Computed values

## double perovskite Ba2ScNbO6, (001) in-plane biaxial strain of +1.6%
DFT-LDA results
atomic volume: 13.7 Å3/atom

## GeBiSbTe4 in R3m, +2% biaxial strain parallel to (0001), zero out-of-plane strain
hybrid DFT (HSE06) results
remark: doubtful: the step to a band edge, which was taken from another method's bands, may not hold here
calculated band gap E_g: 0.33 eV
measured: unstrained GeBiSbTe4 (trigonal, R-3m): band gap = 0.2 eV

## InGaAl2N4 in Pm, (010) in-plane biaxial strain of +2.4%
DFT (PBEsol) results
CBM effective mass: 0.18 m_0

## CaSrTi2O6 in P4/mmm
DFT (r2SCAN) results
atomic volume: 11.7 Å3/atom

## BaSnHf2O6 in Pmm2, -0.8% biaxial strain in the (001) plane
GLLB-SC results
remark: doubtful
harmonic average of the effective mass of holes over crystal directions: 2.386 m_0

## In5P2As2Sb in I-4m2
SCAN results
remark: doubtful: the gap is so narrow that the bands may be crossed or inverted
calculated minimum direct band gap: 0.024 eV

## zinc blende ZnTe, (001) in-plane biaxial strain of +1.6%
bond-order (force field) results
lowest optical-branch frequency at the BZ center (negative for an imaginary mode): 235.7 cm-1

## KScTi2O6 in Amm2
DFT (PBE) results
formation energy per atom: -2.88 eV per atom

## SrMgI4 in R-3m
PET-MAD-S 1.6 (machine-learned potential) results
atomic volume: 39.0 Å3/atom

## LuInGa2O6 in R3, (0001) in-plane biaxial strain of +0.8%
DFT (PBEsol) results
atomic volume: 11.4 Å3/atom

## LaCaAlTiO6 in F-43m
DFT (PBEsol) results
remark: doubtful
harmonic average of the effective mass of holes over crystal directions: 1.021 m_0

## GeSi5 in I-4m2, (110) in-plane biaxial strain of -0.5%
DFT (PBEsol) results
a: 3.874 Å
c: 16.34 Å
D_calc: 2.887 g/cc
average distance from each atom to its closest neighbor: 2.361 Å
minimum distance from Ge to its nearest neighbors: 2.390 Å
longest Ge–neighbour distance in the first coordination sphere: 2.390 Å

## PbCl2, sheet
DFT (PBEsol) results
a: 4.290 Å
average distance from each atom to its closest neighbor: 2.893 Å
geometric thickness (center to center of the outermost atoms): 2.989 Å
minimum distance from Pb to its nearest neighbors: 2.893 Å
longest Pb–neighbour distance in the first coordination sphere: 2.893 Å

## HfTi3O8 in C222, +4.5% biaxial strain parallel to (010), zero out-of-plane strain
DFT (PBEsol) results
average distance from each atom to its closest neighbor: 2.014 Å
minimum distance from Ti to its nearest neighbors: 1.986 Å
longest Ti–neighbour distance in the first coordination sphere: 2.055 Å

## TaW in Cmmm, -1.5% strain applied along the [100] axis
RPBE results
atomic volume: 17.2 Å3/atom

## HfTi4C2N3 in R3m, (0001) in-plane biaxial strain of +1%
GFN1-xTB (tight binding) results
atomic volume: 9.9 Å3/atom

## La3Pd3As4 in I-43d
MACE-MPA-0 (machine-learned potential) results
formation energy per atom: -1.05 eV per atom

## CsSr2AsCl2 in P-6m2, +0.75% shear strain between [0001] and [1-100]
DFT (PBEsol) results
calculated minimum direct band gap: 0.480 eV

## spinel ZnCr2S4, -0.5% strain applied along the [001] axis
DFT (r2SCAN) results
largest on-site spin moment: 2.766 μB

## antifluorite Li2S in Fm-3m
DFT (PBEsol) results
remark: doubtful
bulk modulus B: 42 GPa
measured: bulk modulus = 52 GPa

## W2MoO9 in P-3m1
HSE06@PBE results
calculated minimum direct band gap: 2.119 eV

## CdZn3S4 in P3m1, [1-100] axis strained by +2.4%, remaining dimensions unchanged
DFT (PBEsol) results
CBM effective mass: 0.15 m_0

## ReW2O9 in P-3m1, -2% strain applied along the [11-20] axis
DFT (PBE) results
atomic volume: 13.8 Å3/atom

## KAg2NbS4 in I-42m
DFT-LDA results
CBM effective mass: 0.45 m_0

## Rb4Pd3Ni3S8 in C2, (001) in-plane biaxial strain of +2%
DFT (PBE) results
E_strain: 1.808 meV atom⁻¹
direction-averaged in-plane stress σ_ip (positive for tension): 0.568 GPa

## NbZr3N4 in Cmmm
WC results
density of states within about 0.2 eV of the Fermi energy: 0.391 states/eV per atom

## ψ-Au3In2, -0.5% strain applied along the [11-20] axis
DFT (PBE) results
density of states within about 0.2 eV of the Fermi energy: 0.297 states/eV per atom
E_strain: 0.022 meV atom⁻¹
uniaxial normal stress (compression negative): -0.001 GPa

## Ni4SiGe3 in Pm, +2% biaxial strain in the (001) plane
TPSS results
density of states within about 0.2 eV of the Fermi energy: 0.284 states/eV per atom

## La4MgOS6 in P6_3mc, +3% strain applied along the [0001] axis
DFT (PBE) results
harmonic average of the effective mass of holes over crystal directions: 0.784 m_0
E_strain: 6.380 meV atom⁻¹
uniaxial normal stress (compression negative): 3.039 GPa

## ZnTa2O6 in P42/mnm, -2.4% uniaxial strain along [110]
PET-OMat-S (machine-learned potential) results
E_strain: 6.579 meV atom⁻¹
uniaxial normal stress (compression negative): -7.481 GPa

## InVSi2O6 in C2/c
PBE+U results
formation energy per atom: -2.63 eV per atom

## TaWAs4 in Cmmm
DFT (PBEsol) results
atomic volume: 16.1 Å3/atom